Calculated properties

Crystal	System	Theory	Remark	Nuclear quadrupole coupling constant C_Q of ¹⁷O [MHz]
amorphous multicomponent oxide with In, Ga and Zn cations in a mole ratio of 2:3:1	O atom (bonded to 1 In, 1 Ga and 1 Zn; 2.82 Å from the defect) at an O vacancy holding one H (charge -1; as H on metal; the missing O was bonded to 3 In; nearest metals In at 1.8 Å, In at 2.3 Å, In at 2.5 Å, Zn at 2.9 Å and Ga at 3.0 Å)	HSE06 on r2SCAN geometries	such values missed their lab check; a learned potential made the glass; metals trap two of the electrons, and in HSE06 such forms are almost never as stable as charge +1	3.12